First-principles data

CaThSe<sub>3</sub> [R-3, no. 148] / rev-vdW-DF2 / density 5.45 g/cc / E<sub>hull</sub> (compound itself excluded from the hull) 120 meV per atom
WCrPt<sub>2</sub> [Pmm2, no. 25] / r²SCAN / density 17.39 g/cc / atomisation energy per atom 5.97 eV per atom / N(E<sub>F</sub>) 0.89 per eV per atom
C<sub>5</sub>H<sub>5</sub>NBrCl [P2<sub>1</sub>/m, no. 11] / r2SCAN+D4 / density 1.97 g/cc / E<sub>hull</sub> (compound itself excluded from the hull) 229 meV per atom
K<sub>3</sub>FeO<sub>2</sub> [P4<sub>2</sub>/mnm, no. 136] / r²SCAN / density 2.56 g/cc / E<sub>hull</sub> (compound itself excluded from the hull) 34 meV per atom / atomisation energy per atom 3.39 eV per atom
VO<sub>2</sub>(M), treated as non-magnetic / r²SCAN / density 4.74 g/cc / atomisation energy per atom 6.02 eV per atom [lab value: VO2 (P21/c): density = 4.65 g/cm³; VO2 (P21/c): cohesive energy = 5.96 eV per atom (heats of formation)]
Zr<sub>2</sub>As<sub>4</sub>O<sub>13</sub>F<sub>2</sub> [C2, no. 5] / r2SCAN+rVV10 / density 3.62 g/cc / atomisation energy per atom 5.15 eV per atom
LiZnGaP<sub>2</sub> [P-4m2, no. 115] / r2SCAN+rVV10 / density 3.94 g/cc / E<sub>hull</sub> (compound itself excluded from the hull) 79 meV per atom / atomisation energy per atom 3.20 eV per atom
MnCoPtAl [F-43m] / r²SCAN / density 10.54 g/cc / E<sub>hull</sub> (compound itself excluded from the hull) -63 meV per atom / atomisation energy per atom 5.02 eV per atom / N(E<sub>F</sub>) 0.21 per eV per atom